| crystal | symmetry | system | theory | remark | result |
|---|---|---|---|---|---|
| Sb diffusion along the (11-21)[1-100] symmetric tilt grain boundary in hcp Ru | - | - | GGA-PBEsol | the same calculation in r2SCAN missed its lab check | energy of the substitutional Sb above the most stable state of Sb there 0.00 eV; energy of the pair of substitutional Sb and a vacancy on Ru sites above the most stable state of Sb there 1.39 eV |
| VN (vanadium(III) nitride) | No. 187 | Sc solute, chemical-potential range limited by precipitation of the pure elements or by vacancies forming spontaneously, without other compounds as competing phases | r²SCAN | this method missed its lab check; this route is in doubt | equilibrium activation energy of diffusion by V vacancies, from its most stable site (V-rich) 6.42 eV; equilibrium activation energy of diffusion by V vacancies, from its most stable site (N-rich) 3.71 eV |
| reaction Ir(C2H4)2(acac)* → Ir(C2H4)2* + acac* on Ir(211) precovered with 6.6 CH3 per nm² | - | 1.82 nm² cell, acac: acetylacetonate | harmonic transition-state theory on r2SCAN+rVV10//rev-vdW-DF2 | the same calculation in rev-vdW-DF2 missed its lab check on clean surfaces' barriers; the barrier may be far too high, as the path may not begin at the reactant's lowest pose; DFT didn't follow the whole path; may be too fast, as any rise to the separated fragments isn't counted | log10 of the forward rate constant in s⁻¹ (200 °C) 6.2; log10 of the forward rate constant in s⁻¹ (300 °C) 6.9; log10 of the forward rate constant in s⁻¹ (400 °C) 7.4 |
| gas-phase proton-transfer reaction W(NH2)3Cl3 + NH3 → W(NH2)4Cl2 + HCl | - | - | transition-state theory with Eckart tunneling on ωB97M-V//ωB97X-D3(BJ) (ωB97X-V for some structures) | this method missed its lab check on rates | log10 of the reaction probability per collision (100 °C, high-pressure limit) -7.7; log10 of the reaction probability per collision (200 °C, high-pressure limit) -6.9; log10 of the reaction probability per collision (300 °C, high-pressure limit) -6.4; log10 of the reaction probability per collision (400 °C, high-pressure limit) -6.1 |